Computed values

Within PBEsol ΔSCF on r2SCAN+rVV10 geometries, a C atom (in C6H15InN; bonded to 3 H and N; one of 2 alike) of reacted (3-dimethylaminopropyl)dimethylindium (split into C6H15InN (on Cu) and CH3 (on Cu)) on bare Cu(111) surface (surface concentration Γ = 1.14 nm⁻²) (remark: its lab check passed, but had no case like this; other products may be lower) is found to have a C 1s core-level binding energy (CLBE, Fermi-level reference, aligned to one measured peak) of 285.59 eV.

Within DFT-LDA, perovskite LaAlO3 ((001) film at -1% biaxial strain, space group I4/mcm, pseudocubic axes a ≤ b, single domain at 0 K and fixed strain) (remark: not checked against measurements) is found to have a ΔD/(ε0 ΔE) normal to the film between E = ±1 MV/cm of 25.8, an out-of-plane induced polarization at 1 MV/cm of 2.20 μC/cm2 and a stored energy density U (E = 1 MV/cm, out of plane) of 1.12 J/cm³.

Within r2SCAN meta-GGA, an O atom (bonded to 1 In and 3 Zn; 3.63 Å from the defect) at interstitial H (charge -1; as a hydroxyl; nearest metals Zn at 2.6 Å, In at 2.6 Å, Zn at 3.0 Å, In at 3.0 Å and In at 3.2 Å) in amorphous 5:1:3 indium-gallium-zinc oxide (remark: not checked against measurements; a learned potential made the glass; it may ionize in a larger cell; metals trap two of the electrons, and in HSE06 such forms are almost never as stable as charge +1; includes a lasting rearrangement of the glass; without the cell's charged background, about 0.2 eV higher per unit of positive charge; with the core hole its sign may differ) is found to have an initial-state O 1s binding energy relative to the average for oxygen in the defect-free film of 0.01 eV and a defect-induced initial-state shift in the O 1s binding energy of the same atom of 0.11 eV.

Within r2SCAN meta-GGA, a Ga atom (bonded to 4 O; 2.92 Å from the defect) at interstitial H (charge +1; as a hydroxyl; nearest metals Ga at 2.5 Å, Ga at 2.6 Å, Zn at 2.6 Å, In at 2.7 Å and Ga at 2.9 Å) in amorphous InGaZnO₄ with a low mass density of 5.24 g cm⁻³ (remark: such values missed their lab check; a learned potential made the glass) is found to have a ⁷¹Ga quadrupolar coupling constant C_Q of 17.2 MHz and an electric field gradient asymmetry parameter of 0.16.

Within LDA on r2SCAN+rVV10 geometries, a free-standing (011) film of 8 cation layers cut from polar orthorhombic (Pca21) Hf0.5Zr0.5O2 (polar axis c, Hf and Zr in alternate planes, with 1 NH3 taken up on each face per 37 Å² cell) (remark: not checked against measurements; includes the effect of the field from its faces' net charge; it may have no barrier to the lower form; rough, as the bare film leaves this phase; only metastable) is found to have an energy of adsorption on the initially bare film, per NH₃ (negative when energetically favoured) of -0.723 eV.

Within RPBE//rev-vdW-DF2, the (111) surface of NiAl (space group Pm-3m) (outer planes as cut: Ni/Al/Ni/Al at depths of 0.0/0.8/1.7/2.5 Å) (remark: not checked against measurements) is found to have a surface formation energy (at mid-range chemical potentials) of 1.94 J/m2.

Within LAK, Ti₃Pt₅ (space group #72) (structure optimized with r2SCAN, axes chosen so that b > c > a) is found to have a mean Fermi velocity vF of 2.90 ×10⁵ m/s.

An ordered substitutional alloy with C occupying 1/8 of the N sites in AlN (space group #186) (wurtzite structure, neutral Al8N7C cell of symmetry Cm, in tension along [0001], other stresses relaxed) was studied in r2SCAN meta-GGA (remark: the cell distorts with no load, and only one orientation of that was followed; past the peak, where the crystal may have given way), where its interatomic distance of the most elongated Al-C neighbor pair at 3.4% strain in tension equals 1.969 Å.